{"compound": "(100)-oriented In4 Sn1 Te5 surface", "space_group": "I4/mmm, no. 139", "system": "t_film = 8.8 Å", "method": "BEEF-vdW", "work function [eV]": 4.66}
{"compound": "(100)-oriented Nb1 Si6 Ta1 W1 surface", "space_group": "Fmm2, no. 42", "system": "t_film = 9.2 Å", "method": "HSE03", "work function [eV]": 4.06}
{"compound": "(010)-oriented Au3 La1 Sr1 surface", "space_group": "Cmcm, no. 63", "system": "t_film = 14.3 Å", "method": "r²SCAN", "remark": "doubtful", "work function [eV]": 2.63}
{"compound": "(11-20)-oriented Au2 Ca1 Sn2 Sr1 surface", "space_group": "P-3m1, no. 164", "system": "t_film = 9.6 Å", "method": "LDA", "work function [eV]": 4.08}
{"compound": "(110)-oriented Ru1 Sc2 Zn2 surface", "space_group": "I4/mmm, no. 139", "system": "t_film = 9.1 Å", "method": "GGA-PBEsol", "work function [eV]": 4.09}
{"compound": "Ag4Cu", "system": "(001) film, about 11 Å thick ({103} on the underlying tetragonal axes)", "method": "BEEF-vdW", "work function [eV]": 4.35}
{"compound": "BaAuIn2Ge", "space_group": "I4mm", "system": "(100) surface, 9.3 Å film", "method": "r²SCAN", "work function [eV]": 3.65}
{"compound": "(110)-oriented Ga1 Ru2 V2 surface", "space_group": "Cmcm, no. 63", "system": "t_film = 5.9 Å", "method": "GGA-PBEsol", "work function [eV]": 3.98}
{"compound": "Al3 Co1 La3 Si2", "system": "(10-10)-oriented film, thickness: approx. 12 Å, indexing: ordered cell, substitution: Y for outermost La", "method": "r²SCAN", "work function [eV]": 3.22}
{"compound": "Pd1 V1", "system": "(001)-oriented film, roughly 12 angstroms thick", "method": "LDA", "work function [eV]": 5.15}
{"compound": "(100)-oriented Rh1 Sn1 Sr1 surface", "space_group": "P4/nmm, no. 129", "system": "t_film = 6.7 Å", "method": "HSE", "work function [eV]": 2.87}
{"compound": "(110)-oriented Au1 Mo1 V2 surface", "space_group": "P4/mmm, no. 123", "system": "t_film = 11.0 Å", "method": "HSE", "work function [eV]": 4.58}
{"compound": "InAuAs2", "space_group": "C2/m", "system": "(010) surface, 5.5 Å film", "method": "HISS", "work function [eV]": 3.88}
{"compound": "(10-11)-oriented Cu2 Mg2 Sn2 Sr1 surface", "space_group": "R-3m, no. 166", "system": "t_film = 11.5 Å", "method": "r²SCAN+rVV10", "work function [eV]": 4.20}
{"compound": "Au4 Hf1 Sc1", "system": "(010)-oriented film, t_film ≈ 9 Å, surface ∥ parent {100}_tet, Ag replacing the outermost Au", "method": "GAM", "work function [eV]": 3.69}
{"compound": "(001)-oriented Mo2 V1 surface", "space_group": "Cmcm, no. 63", "system": "t_film = 13.0 Å", "method": "GGA-PBEsol", "work function [eV]": 4.62}